Simulation summary

Ti2RuSi2 (P4/mbm) by SG4 => energy of formation -0.9 eV per atom
Ir8Ni (I4/mmm) by HSE06 (remark: doubtful: it includes the strain energy of another functional's geometry) => energy of formation 0.1 eV per atom
Zr6IrBiSb (P-6) by SCAN (remark: doubtful: it includes the strain energy of another functional's geometry) => energy of formation -0.7 eV per atom
ZrAg4 (Immm) by PBEsol => energy of formation -0.1 eV per atom
Sr2Ca2SnPb3Te8 (C2/m) by PBEsol => energy of formation -1.0 eV per atom
CaCo4Sn6 (I-42m) by HSE06 (remark: doubtful: it includes the strain energy of another functional's geometry) => energy of formation 0.0 eV per atom
Ba3Al2GeSi (C2/c) by PBEsol => energy of formation -0.4 eV per atom
K3AgAu2As2 (C2/m) by PET-OMat-S (machine-learned potential) => energy of formation -0.5 eV per atom
CaMg2CdTeSe3 (Immm) by HSE06 => energy of formation -1.2 eV per atom
ZrTi3Fe4H4 (Fmm2) by r²SCAN (remark: doubtful: a missing or small moment may come from starting with too little spin, or none) => energy of formation -0.1 eV per atom
Ti2VNb2Cr2 (C2/m) by r²SCAN => energy of formation 0.2 eV per atom
Zr2WTiTe8 (C2/m), nanosheet, 1-layer slab by rVV10 => energy of formation -0.4 eV per atom
FrSeO2F (P21/m) by r²SCAN (remark: doubtful: the cell isn't fully relaxed) => energy of formation -1.6 eV per atom
CaPtZnAl2 (I4mm) by mBEEF (remark: doubtful: it includes the strain energy of another functional's geometry) => energy of formation -0.7 eV per atom
Cu2CrS4 (P-42m) by r2SCAN+rVV10 => energy of formation -0.5 eV per atom
B5N4P (I-4m2) by HSE06 (remark: doubtful: it includes the strain energy of another functional's geometry) => energy of formation -0.8 eV per atom
LiYS2 (I41/amd) by r²SCAN => energy of formation -2.1 eV per atom
PdNi2Sn (P4/mmm) by PET-OMat-S (machine-learned potential) => energy of formation -0.3 eV per atom
CsKNiCl5 (Imm2) by r²SCAN => energy of formation -1.5 eV per atom
MgTaIr2 (P4/mmm) by PBEsol => energy of formation -0.5 eV per atom
PbSn5Se2S4 (C2) by PBEsol => energy of formation -0.5 eV per atom
TiMoSe4 (Cm) by r2SCAN+D3(BJ)-ATM => energy of formation -0.9 eV per atom
Zr8Cr2FePt (C222) by optPBE-vdW (remark: doubtful: it includes the strain energy of another functional's geometry) => energy of formation -0.1 eV per atom
ZrIrAl2 (Cmcm) by r²SCAN => energy of formation -0.9 eV per atom
WMoSe2Te2 (C2/m) by r2SCAN+D3(BJ) => energy of formation -0.4 eV per atom
TaNb3Ru4 (P4/mmm) by r2SCAN+SOC (remark: doubtful: it includes the strain energy of another functional's geometry) => energy of formation -0.3 eV per atom
V3Mo2Rh (P4/mmm) by LDA (remark: doubtful: it includes the strain energy of another functional's geometry) => energy of formation -0.2 eV per atom
Ga2SnTe (I-42d) by r2SCAN-L => energy of formation -0.2 eV per atom
Ti3ZnAl2 (P4/mmm) by r²SCAN => energy of formation -0.4 eV per atom
TiTa2W8 (C2/m) by vdW-DF3-opt1 (remark: doubtful: it includes the strain energy of another functional's geometry) => energy of formation -0.1 eV per atom
CuInGa3 (P21/m) by PET-OMat-S (machine-learned potential) => energy of formation 0.0 eV per atom
Ba4Cu8TeSe7 (Pm) by PBEsol => energy of formation -0.9 eV per atom